First-principles data

Task: estimate the r²SCAN+rVV10 with HSE06 band edges result for Pd(001) on Si2N2O(010) (sinoite structure).
Answer: Schottky barrier to the conduction band 4.49 eV

Task: estimate the r²SCAN with HSE06 band edges result for ScSi on AlGaN2(000-1) (remark: this method failed its lab check).
Answer: Schottky barrier to the conduction band 1.40 eV and Schottky barrier to the valence band 2.78 eV

Task: estimate the r²SCAN with HSE06 band edges result for Ca5Si3 on c-BN(001) (remark: this method failed its lab check).
Answer: Schottky barrier to the conduction band 3.15 eV and Schottky barrier to the valence band 2.63 eV

Q: What does r²SCAN+rVV10 give for P-3m1 HfTe2(0001) on P42/mnm SnO2(110)?
A: The minimum interfacial distance is 3.01 Å and the dipole potential step across the interface is -1.21 eV.

Q: What does r²SCAN+rVV10 give for a monoclinic Ni3Sn4 (001)/rock-salt TbTe (100) junction?
A: The interfacial work of separation is 1.42 J/m^2, the minimum interfacial distance is 2.62 Å and the contact potential difference (CPD) is 1.08 eV.

Q: What does r²SCAN+rVV10 give for Ia-3d Y3Al5O12(110) on F-43m TiPtGe(110)?
A: The interfacial work of separation is 2.23 J/m^2, the minimum interfacial distance is 1.77 Å and the dipole potential step across the interface is -1.26 eV.

Task: estimate the r²SCAN+rVV10 result for Cmcm Hf3AlN(001) on P63/mmc La(0001).
Answer: interfacial work of separation 2.36 J/m^2, minimum interfacial distance 3.05 Å and contact potential difference (CPD) 0.62 eV

Q: What does DFT (r2SCAN) give for interstitial chlorine segregated at the NiGe(101)/Ge(111) interface (incorporated dose: 0.9x10^14 at/cm2) (remark: another sort of site lies lower; the Fermi level reaches a band edge; an idealized interface; this method failed its lab check)?
A: The change in the conduction-band Schottky barrier with dopant segregation (doped − undoped) is 0.08 eV.

Task: estimate the DFT (r2SCAN) result for the Mg–Ge (111) interface.
Answer: energy per unit interface area 0.15 J/m^2

Task: estimate the DFT (r2SCAN) result for the Ru2Si–Si (100) interface, with segregated Er.
Answer: energy per unit interface area -0.50 J/m^2

Q: What does r²SCAN+rVV10 give for P63/mmc Sm(0001) on F-43m InAs(110) (remark: this method failed a lab check: work of separation)?
A: The interfacial work of separation is 2.27 J/m^2.

Q: What does HSE06 + SOC give for Hg0.0625Mg0.9375S0.625Te0.375/InxAl1−xAs (x = 0.8125), coherently strained to (110)-oriented InP?
A: The valence band step from In0.8125Al0.1875As to Hg0.0625Mg0.9375S0.625Te0.375 is -0.926 eV, the calculated band gap of Hg0.0625Mg0.9375S0.625Te0.375 is 2.583 eV and the calculated band gap of In0.8125Al0.1875As is 0.773 eV.

Q: What does a dielectric-dependent hybrid + SOC give for SrZrO3/SrZr0.75Hf0.25O3 on SrZrO3(001) (remark: this method failed a lab check: barrier for electrons)?
A: The conduction band step from SrZrO3 to SrZr0.75Hf0.25O3 is 0.099 eV.

Q: What does r²SCAN+rVV10 with HSE06 band edges give for Pnnm RuP2(010) on I-42m NiSi3P4(102)?
A: The valence band step from NiSi3P4 to RuP2 is -0.73 eV and the conduction band step from NiSi3P4 to RuP2 is -0.60 eV.

Task: estimate the r²SCAN+rVV10 result for a zircon-type CaCrO4 (101)/cubic NaBr (100) junction.
Answer: interfacial work of separation 0.38 J/m^2, minimum interfacial distance 2.33 Å and dipole potential step across the interface -1.02 eV

Task: estimate the HSE06 + SOC result for ZnSe0.625Te0.375/MgSe on InP(001).
Answer: conduction band step from ZnSe0.625Te0.375 to MgSe 0.269 eV, valence band step from MgSe to ZnSe0.625Te0.375 1.416 eV, calculated band gap of ZnSe0.625Te0.375 1.838 eV and calculated band gap of MgSe 3.524 eV

Task: estimate the r²SCAN+rVV10 result for a cubic LaPd3 (111)/trigonal SrMg2As2 (0001) junction (remark: this method failed a lab check: work of separation).
Answer: interfacial work of separation 1.38 J/m^2

Q: What does r²SCAN+rVV10 with HSE06 band edges give for a WTeSe/HfS2 heterobilayer?
A: The conduction band step from HfS2 to WTeSe is 0.907 eV.

Q: What does r²SCAN+rVV10 with HSE06 band edges give for the Ru (10-11)/1L-MoSe2 contact (remark: this method failed a lab check: a barrier's change between two contacts, against spectra)?
A: The Schottky barrier to the conduction band is 0.842 eV and the Schottky barrier to the valence band is 0.963 eV.

Q: What does r²SCAN+rVV10 give for Pnnm RuAs2(010) on R3m CsGeI3(11-20)?
A: The interfacial work of separation is 0.67 J/m^2, the minimum interfacial distance is 2.60 Å and the dipole potential step across the interface is -0.43 eV.

Q: What does r²SCAN+rVV10 with HSE06 band edges give for Pm-3m HfIr3(111) on C2/c Ta2O5(100) (remark: this method failed a lab check: a barrier's change between two metals on one substrate)?
A: The Schottky barrier to the conduction band is 1.22 eV and the Schottky barrier to the valence band is 3.47 eV.

Task: estimate the HSE06 + SOC result for InxGa1−xAs (x = 0.375)/InxGa1−xP (x = 0.875), coherently strained to (001)-oriented InP.
Answer: conduction band step from In0.375Ga0.625As to In0.875Ga0.125P 0.309 eV, valence band step from In0.875Ga0.125P to In0.375Ga0.625As 0.435 eV, calculated band gap of In0.375Ga0.625As 0.602 eV and calculated band gap of In0.875Ga0.125P 1.345 eV

Task: estimate the r²SCAN+rVV10 result for an orthorhombic Sr2Ge (100)/InSe (0001) (P6_3/mmc) junction.
Answer: interfacial work of separation 0.54 J/m^2, minimum interfacial distance 3.11 Å and dipole potential step across the interface -1.92 eV

Q: What does r²SCAN with HSE06 band edges give for In on BP(110) (remark: this method failed a lab check: a barrier's change between two contacts on one III–V crystal; this method failed a lab check: a barrier's change between two nitrides or other such compounds on Si or Ge)?
A: The Schottky barrier to the conduction band is 1.45 eV and the Schottky barrier to the valence band is 0.50 eV.

Task: estimate the DFT (r2SCAN) result for the ScCo–α-Ga2O3 (0001) interface.
Answer: energy per unit interface area -2.13 J/m^2

Q: What does a dielectric-dependent hybrid + SOC give for LaAlO3/BiAlxSc1−xO3 (x = 0.5), coherently strained to (001)-oriented LaAlO3 (remark: this method failed a lab check: barrier for electrons)?
A: The conduction band step from LaAlO3 to BiAl0.5Sc0.5O3 is -1.193 eV.

Task: estimate the r²SCAN+rVV10 result for a cubic VH2 (111)/tetragonal TiAlN2 (001) [rock salt (100)] junction.
Answer: interfacial work of separation 2.12 J/m^2, minimum interfacial distance 1.84 Å and contact potential difference (CPD) 2.90 eV

Q: What does r²SCAN+rVV10 with HSE06 band edges give for Ag (111)/AlF3 (11−20)?
A: The Schottky barrier to the conduction band is 1.43 eV.

Task: estimate the r²SCAN+rVV10 result for a tetragonal BaZrN2 (001)/monoclinic As2Te3 (100) junction.
Answer: interfacial work of separation 0.49 J/m^2, minimum interfacial distance 2.11 Å and dipole potential step across the interface -2.43 eV

Q: What does r²SCAN+rVV10 with HSE06 band edges give for cubic CeO2 (110) on top of orthorhombic CaTiO3 (001)?
A: The valence band step from CaTiO3 to CeO2 is 0.96 eV and the conduction band step from CaTiO3 to CeO2 is 0.51 eV.

Q: What does r²SCAN+rVV10 give for TiN (001)/Li3PO4 (110) (remark: this method failed a lab check: a work of adhesion's change between two substrates)?
A: The interfacial work of separation is 0.78 J/m^2, the work of adhesion (capped at twice the metal surface energy) is 0.78 J/m^2 and the contact angle θ is 124 degrees.

Q: What does r²SCAN+rVV10 give for Pmc21 AlInN2(100) [wurtzite (11-20)] on Pca21 CoAsS(010)?
A: The interfacial work of separation is 2.45 J/m^2, the minimum interfacial distance is 2.12 Å and the dipole potential step across the interface is -0.18 eV.